Simulation summary

Within ωB97M-V//ωB97X-D3(BJ), gaseous Co(vtms)(CO)(NO) (name: carbonyl(nitrosyl)(vinyltrimethylsilane)cobalt) (remark: not checked against measurements; spin-contaminated) is found to have a vertical ionization potential of 7.21 eV, an adiabatic ionisation potential (AIP) for forming the rearranged cation of 6.76 eV and a vertical photodetachment energy of the anion of 1.72 eV. Within r2SCAN ΔSCF, an O atom (of a hydroxyl; neighbours In at 2.23 Å (which has 5 O), In at 2.24 Å (6 O), In at 2.27 Å (6 O); H at 0.987 Å; 0.99 Å from the defect) at two interstitial H from a split H2 (charge 0; as one H on metal and a hydroxyl; the metals nearest to either H are In at 1.8 Å, In at 2.6 Å, In at 2.6 Å, In at 2.6 Å and In at 2.7 Å) in amorphous In-Ga-Zn oxide (In:Ga:Zn = 4:1:1) (remark: a learned potential made the glass) is found to have a ΔBE(O 1s) relative to the O mean in the defect-free film of 1.83 eV. An O atom (bonded to 2 In and 1 Ga; 3.62 Å from the defect) at interstitial H (charge +1; as a hydroxyl; nearest metals In at 2.7 Å, In at 2.7 Å, In at 2.8 Å, Ga at 3.1 Å and In at 3.5 Å) in amorphous indium-gallium oxide (3:1 In:Ga) was studied in r2SCAN meta-GGA (remark: not checked against measurements; a learned potential made the glass; without the cell's charged background, about 0.2 eV higher per unit of positive charge; with the core hole its sign may differ), where its initial-state contribution to the O 1s binding energy shift from the average over O atoms in the defect-free film equals 0.08 eV and its initial-state O 1s core-level binding energy shift relative to the same atom in the defect-free structure equals 0.04 eV. A Ni_Zr center in m-zirconium dioxide (total magnetic moment 2 μB for q = +2 and 1 μB for q = +1, metastable configuration at q = +2) was studied in HISS (remark: the same atoms are lower as another defect; a lower electronic state was found; such values missed their lab check), where its relaxation energy in charge state +2, from the equilibrium geometry of charge state +1 equals 1.13 eV, its S (q = +2, from the q = +1 geometry) equals 28, its effective phonon energy at charge +2, +2/+1 configuration coordinate equals 35 meV, its relaxation energy in charge state +1, from the equilibrium geometry of charge state +2 equals 1.44 eV, its S (q = +1, from the q = +2 geometry) equals 35 and its effective phonon energy at charge +1, +2/+1 configuration coordinate equals 37 meV. Within HSE06 hybrid DFT, H_i near the HfO2/GaAs(001) interface with Ga termination (0.1 Å into the amorphous HfO2 from interface 2, the lower cation-terminated (001) face of GaAs against HfO2, bonded to 1 O at charge +1, bonded to 1 Ga + 1 Hf at charge -1) (remark: one site in one model; the H stays a proton, with its electrons on the stack's own atoms) is found to have an integrated spin density in charge state 0 of 1 μ_B, a length of the shortest bond formed by the H atom, with O, charge state 0 of 0.960 Å, an IAO atomic charge of H for the defect in charge state 0 of 0.38 e and a largest Hirshfeld-projected spin on any one atom, an Ga atom, charge state 0 of 0.37 μ_B. Within LC-ωPBE-D3(BJ)/SMD//B3LYP-D4, the HF-assisted H2O2 oxidation of the Si-Si bond of the Si model cluster SiH2F-SiH3 in aqueous solution (3 extra explicit H2O, preassociated etchant at 1 mol/L, concerted oxidation) (remark: this method missed its lab check; the change with temperature is unreliable) is found to have a lg(k/s⁻¹) per bond from Eyring theory at 80 °C and c(preassociated etchant) = 1 mol/L of -2.2. A Ga atom (bonded to 5 O; to 4 O without the defect; 2.70 Å from the defect) at interstitial H (charge -1; as a hydroxyl; nearest metals Zn at 2.5 Å, Zn at 2.6 Å, Ga at 2.7 Å, In at 2.7 Å and In at 2.8 Å) in amorphous oxide with a metal composition of In:Ga:Zn = 5:1:6 was studied in LAK on r2SCAN geometries (remark: such values missed their lab check; a learned potential made the glass; it may ionize in a larger cell; metals trap two of the electrons, and in HSE06 such forms are almost never as stable as charge +1; includes a lasting rearrangement of the glass), where its ⁷¹Ga quadrupole coupling constant (C_Q) equals 21.5 MHz. Within ωB97X-D3(BJ), RhCl(CO)2 + Cl2 → RhCl3(CO)2 (gas phase, oxidative addition) is found to have an interatomic distance across the former Cl–Cl bond in the product of 3.27 Å, a Mayer BO of the ruptured Cl-Cl bond at the product geometry of 0.00, a shorter new Rh-Cl bond length in the product of 2.26 Å, a Mayer bond index of the shorter new Rh–Cl bond in the product of 0.95, a bond length of the longer of the newly formed Rh-Cl bonds in the product of 2.29 Å and a Rh-Cl Mayer bond order of the longer new bond in the product of 1.03. Within HSE06 ΔSCF on r2SCAN geometries, Lu on Hf's site next to interstitial Cu in monoclinic HfO2 (P21/c) (charge 0, atom: O with 1 Cu at 1.89 Å, 2 Hf at 2.06 to 2.16 Å and 1 Lu at 2.22 Å, 1.9 Å from the defect) (remark: such values missed their lab check) is found to have an O 1s BE shift referenced to the same crystallographic site in the pristine host of 0.40 eV and an O 1s binding energy minus its site-averaged value in the defect-free lattice of 0.14 eV. The reaction Ge-Ge + HCl → Ge-Cl + H-Ge of one molecule with one Ge-Ge bond in vitreous GeSe (typical homopolar bond of 2.5 Å, target Ge with 3 Se and 1 Ge neighbours, departing Ge with 4 Ge neighbours making 82°, 107°, 112° with the bond) was studied in r2SCAN+rVV10 (remark: this method missed its lab check on reaction energies; a learned potential made the glass), where its reaction free energy ΔG (T = 25 °C, p = 1 bar for each gas) equals 0.60 eV, its reaction free energy ΔG (T = 400 °C, p = 1 bar for each gas) equals 1.19 eV and its reaction free energy ΔG (T = 900 °C, p = 1 bar for each gas) equals 1.93 eV. Within PBE0-D3(BJ)//ωB97X-D3(BJ), the gas-phase dissociation Sc(NH2)(OiPr)2 → Sc(OiPr)2 + NH2 (remark: not checked against measurements) is found to have a bond cleavage energy at 0 K of 4.09 eV. Within RPBE//r2SCAN+rVV10, the reaction GeH4(g) → GeH3* + H* (dissociative adsorption; GeH3 goes to the N atom and H to the Al atom) at two bonded surface atoms (bare Al and bare N) on AlN(11-20) (clean surface) (in-plane supercell area of 1.07 nm²) (remark: not checked against measurements) is found to have a reactant adsorption energy (negative if bound) of 0.03 eV, a ΔE from reactants at infinite separation to product of -0.33 eV and a ΔE from the isolated reactants to the product at the lowest-energy site found of -0.89 eV. Within binary-encounter-Bethe (BEB) theory on G0W0 levels//ωB97X-D3(BJ), gaseous Ge(GeH3)Cl3 (name: trichloro(germyl)germane) (remark: not checked against measurements) is found to have a Maxwellian electron-impact ionization rate coefficient at T_e = 2 eV of 3.4e-16 m³/s, a Maxwellian electron-impact ionization rate coefficient at T_e = 3 eV of 3.4e-15 m³/s, a Maxwellian electron-impact ionization rate coefficient at T_e = 5 eV of 2.5e-14 m³/s and a Maxwellian electron-impact ionization rate coefficient at T_e = 10 eV of 1.3e-13 m³/s. Within LAK on r2SCAN geometries, Bi-doped β-Ga2O3 (C2/m, 4.17% of Ga sites substituted, 1.6×10²¹ cm⁻³) (periodic supercell, dopant charge state q = 0, site next to 6 O, undoped r2SCAN cell parameters, site point group m, SOC not included) (remark: not checked against measurements) is found to have a CB group velocity divided by that of the pristine host, corrected for supercell folding and taken at the level one electron per impurity atom would reach of 0.96, an unfolded CB spectral weight at E_F assuming 1 e⁻ per dopant of 86 %, a proportion of conduction-band wavefunction weight on Bi sites at E_F assuming one electron per dopant of 2.2 % and a pre-doping CB weight on the replaced atom at E_F for 1 e⁻ per dopant of 2.1 %. AlH3(N(CH3)3) adsorbed on Al-terminated Al3Ta(110) precovered with 5.7 I per nm² (in-plane cell area 1.4 nm²) was studied in r2SCAN+rVV10//rev-vdW-DF2 (remark: the same calculation in rev-vdW-DF2 missed its lab check on clean surfaces; the layer rearranges into a higher form than its reference, and a lower one may exist; an adsorbed state may be short-lived), where its adsorption energy E_ads (negative = bound) equals -1.77 eV. Within r2SCAN meta-GGA, dimolybdenum carbide (Mo2C) (Pbcn) (ζ-Fe2N-type, a shortest and b longest, slip plane (100), shear direction [001], other stresses zero) is found to have a minimum eigenvalue of the acoustic tensor at 15.8% shear strain of 14.8 GPa. Within r2SCAN meta-GGA, a Zn atom (bonded to 4 O; 2.76 Å from the defect) at an O vacancy holding one H (charge -1; as H on metal; the missing O was bonded to 2 In and 2 Zn; nearest metals Zn at 1.9 Å, In at 1.9 Å, Zn at 2.1 Å, In at 2.4 Å and Zn at 2.7 Å) in amorphous In-Zn oxide (In:Zn = 1:3) (remark: not checked against measurements; a learned potential made the glass; it may ionize in a larger cell; metals trap two of the electrons, and in HSE06 such forms are almost never as stable as charge +1; without the cell's charged background, about 0.2 eV higher per unit of positive charge; with the core hole its sign may differ) is found to have an initial-state contribution to the Zn 1s binding energy shift from the average over Zn atoms in the defect-free film of -0.07 eV and an initial-state Zn 1s core-level binding energy shift relative to the same atom in the defect-free structure of -0.04 eV. Ir(EtCp)(chd) adsorbed on Ir(111) precovered with 5.6 NH per nm² (1.61 nm² cell, chd: 1,3-cyclohexadiene) was studied in r2SCAN+rVV10//rev-vdW-DF2 (remark: the same calculation in rev-vdW-DF2 missed its lab check on clean surfaces; the layer rearranges into a lower form than its reference; the search may have missed a lower arrangement of the layer; it binds differently on the clean surface), where its ΔE_ads relative to the clean surface (positive = weaker adsorption) equals 0.67 eV. Within PW6B95-D3(BJ)//ωB97X-D3(BJ), the reactant complex of the gas-phase oxidative addition Rh(C2H4)Cp + HBr → RhH(C2H4)CpBr (2S+1 = 1) (remark: not checked against measurements) is found to have a H_rel (298 K, separated reactants as zero) of -53.2 kJ mol⁻¹. Within r2SCAN+rVV10, the reaction Si(SiH3)4(g) → Si(SiH3)3* + SiH3* (dissociative adsorption) at two bonded surface atoms (bare Si and bare Si) on otherwise H-passivated Si(110) surface (in-plane supercell area of 1.25 nm²) is found to have a length of the new Si-Si bond in the product (shorter of two) of 2.36 Å and a length of the new Si-Si bond in the product (longer of two) of 2.42 Å. Within r2SCAN ΔSCF on r2SCAN+rVV10 geometries, an O atom (bonded to H and C, and to Ga of the surface) of intact adsorbed iPrOH on bare (110) face of GaAs (at a coverage of 0.74/nm²) (remark: its lab check passed, but had no case like this) is found to have an O 1s core ionization energy (relative to the vacuum level of the surface with no adsorbate, calibrated using one experimental peak) of 538.24 eV. CH3C(C)C(C)CH3(ads) → CH3C(C)C(C)CH2(ads) + H(ads) on RuAl(110) with mixed Al/Ru termination was studied in harmonic transition-state theory on RPBE//rev-vdW-DF2, where its 200 °C forward rate constant, log10(k/s⁻¹) equals 0.3, its 300 °C forward rate constant, log10(k/s⁻¹) equals 2.4, its 400 °C forward rate constant, log10(k/s⁻¹) equals 3.8 and its log10 k_b (s⁻¹ per site, unit coverages) at 300 °C equals 6.3. The etch step (*Ge)(*Si)(*SiH)Ge(OH) + H2O(g) + H2O(g) → (*Ge)(*Si)Ge(OH)2 + *SiH2 + H2O(g) (H2O breaking the Ge-Si dimer bond, with a second H2O as the proton's relay) on H-terminated Si0.5Ge0.5(100)-(2×1) with one H per dimer atom (reactive Ge (initial bond lengths to O, Si, Si, Ge of 1.81, 2.40, 2.48, 2.45 Å), scission of the 2.48 Å bond, 1.22 nm² supercell) was studied in rev-vdW-DF2//r2SCAN+rVV10 (remark: r2SCAN+rVV10 missed its lab check on barriers; a higher saddle may lie on the way; a lower path may exist; one random arrangement of the alloy; the saddle covers only part of the step), where its activation energy E_a with respect to the adsorbed reactant state equals 1.40 eV, its E_TS (relative to separated reactants) equals 0.49 eV and its E_a,rev (from adsorbed products) equals 1.16 eV. Within RPBE, diffusion of the interstitial F along the coincidence interface of tetragonal MoSi2(110) with Ti-terminated TiN(111) (matched at 4:9 surface cells, rotated by 0.1°, TiN strained by 0.9% and 0.6%) (remark: the same calculation in r2SCAN missed its lab check; an idealized interface) is found to have a defect formation energy at the boundary minus that of the same defect in bulk MoSi2 of -3.77 eV.